formula  space group  case  functional  remark  axial ⁹¹Zr hyperfine coupling b (A∥ = a + 2b) [MHz]
monoclinic ZrO2  P21/c  Sc on Zr's site next to a vacancy of O, charge +2, spin 1/2, on the O site with 3 Zr at a mean 2.09 Å, about C1 symmetry, nucleus: Zr with 7 O at 2.05 to 2.36 Å, 2.36 Å from the atom with the most spin  DD-PBE0 on HSE06 geometries  the isotropic part lacks core polarization  -0.70
HfZrO4 (HZO)  Pc  F–F defect pair (F_O–F_O), polar orthorhombic phase, Hf and Zr in alternate (001) planes, charge +1, spin 1/2, on the O site with 1 Hf and 2 Zr at a mean 2.11 Å and the O site with 2 Hf and 1 Zr at a mean 2.11 Å, about C1 symmetry, nucleus: Zr with 5 O at 2.13 to 2.22 Å and 2 F at 2.18 to 2.33 Å, with the most spin  PBEsol on HSE06 geometries  hardly checked against measurements for such a metal; this charge is never the stable one; the orbital term is left out, and may be large; the isotropic part lacks core polarization  -17.1